Computed values

a single Ag adatom on monolayer h-BN under 3% of biaxial tension was studied in r2SCAN+rVV10, where its shortest interatomic distance to B at the top of the lowest hopping barrier equals 2.70 Å, its vertical distance above the clean surface's outermost atom at the saddle of the minimum-barrier hop equals 2.68 Å, its Bader charge at the saddle point for the most favorable hop equals 0.01 e and its adatom spin moment magnitude (Hirshfeld) at the lowest-barrier hopping saddle point equals 0.84 μB.

Within r2SCAN-D4/SMD//B3LYP-D4, the aqueous cleavage of the Si-Cl bond of Si(OSiH3)3-Cl (a cluster model of SiO2 with leftover Cl) by F⁻ (3 further explicit waters, etchant at 1 mol/L, associative path) (remark: this method missed its lab check) is found to have a Gibbs free energy of activation ΔG‡ at 25 °C for the greatest climb from the reactants or any previously reached minimum of 35.7 kJ mol⁻¹ and a log10 of the pseudo-first-order Eyring rate constant per bond in s⁻¹ at 25 °C and 1 mol/L etchant of 6.5.